{"formula": "RhPd2Pt3", "sg": "P4/mmm", "xc": "r2SCAN", "μ0M [T]": 0.34, "spin polarisation P(EF) [%]": -7}
{"formula": "Li3Ni3IO8", "sg": "R-3m", "xc": "r²SCAN+U", "principal EFG component Vzz at the Li site [×10²¹ V/m²]": -0.119, "asymmetry parameter η of the Li EFG tensor": 0.48, "Li NQCC (absolute value) [MHz]": 0.115, "highest-frequency Li NQR line [MHz]": 0.060, "principal EFG component Vzz at the Ni site [×10²¹ V/m²]": -11.2, "asymmetry parameter η of the Ni EFG tensor": 0.03}